Calculated properties

Q: What does r2SCAN+rVV10 give for LiTl2ScBr6 [P21/c, monoclinic]?
A: The E_hull is 2 meV per atom, the atomisation energy per atom is 3.47 eV/atom, the ρ_calc is 5.42 g/cc and the ΔE_f with SOC is -1.485 eV/atom.

Q: What does DFT-r2SCAN give for Sr2Au9Zn3 [C222, orthorhombic]?
A: The formation energy per atom is -0.47 eV/atom.

Task: estimate the DFT-r2SCAN result for HfTiN [P3m1, trigonal].
Answer: real permittivity ε′ at 633 nm 3.5 and absorptive part ε_2 of the complex permittivity for 633 nm light 17

Q: What does DFT-r2SCAN give for V2Co3Ni3 [Pmmm, orthorhombic]?
A: The ω_p is 3.23 eV, the RMS Fermi velocity is 2.73 ×10⁵ m/s, the resistivity–mean free path product (ρλ) is 15.3 ×10⁻¹⁶ Ω m², the minimum plasma energy ħω_p is 2.85 eV, the maximum Drude plasma frequency is 3.54 eV and the product of resistivity and electron mean free path along the most favourable axis is 12.2 ×10⁻¹⁶ Ω m².

Q: What does DFT-r2SCAN give for LaScMgZn [P4mm]?
A: The principal EFG component V_zz at the Zn site is -1.03 ×10²¹ V/m², the asymmetry parameter of the electric field gradient at Zn is 0.00, the size of the Zn NMR quadrupolar coupling C_Q is 3.05 MHz and the highest pure quadrupole resonance frequency of zinc is 0.915 MHz.

Q: What does DFT-HSE06 give for CaBiTeO6 [P-31c]?
A: The computed minimum vertical gap between the valence and conduction bands is 2.11 eV.

Task: estimate the DFT-r2SCAN result for Y3Al4Sn2 [C2/m, monoclinic].
Answer: position of the reflectivity dip 430 nm and R_min at the reflectivity dip 50 %

Task: estimate the DFT-r2SCAN result for Ti2Au [I4/mmm, tetragonal].
Answer: atomic volume 17.0 Å³ per atom

Task: estimate the DFT-r2SCAN result for Ba2GaNbO6 [R-3m, rhombohedral].
Answer: Ba 5p orbital occupancy per atom 5.9, barium 5p band centre (filled states only, valence band top at zero) -10.41 eV, Ga 4s orbital occupancy per atom 0.5, gallium 4s band centre (filled states only, valence band top at zero) -5.96 eV, Ga 4p orbital occupancy per atom 0.8 and gallium 4p band centre (filled states only, valence band top at zero) -3.63 eV

Task: estimate the DFT-r2SCAN result for Sr2Pd4Sb3P [P-4m2, tetragonal].
Answer: P 3p orbital occupancy per atom 3.8 and centroid of the occupied P 3p PDOS (E_F = 0) -3.34 eV

Task: estimate the DFT-r2SCAN result for Rb3Sr3IO8 [R-3m, rhombohedral].
Answer: conduction-band density-of-states effective mass 0.52 m_e, effective conduction band density of states (300 K) 9.5e+18 per cm³, energy difference between the first and second conduction bands 3.04 eV, hole mass 2.1 m_e, hole DOS effective mass 3.5 m_e and N_v at 300 K 1.6e+20 per cm³

Q: What does DFT-r2SCAN give for CsAs3O8 [C2/c]?
A: The C44 is 29.1 GPa, the C55 is 41.6 GPa, the C66 is 47.4 GPa, the C15 is -16.7 GPa, the C25 is -5.5 GPa and the C35 is -5.0 GPa.